Within DFT (r2SCAN), KRb3Cl4F4 (Amm2, #38) (+5.4% shear strain between [001] and [100]) (remark: without LO-TO splitting) is found to have a top zone-centre optical mode of 428 1/cm.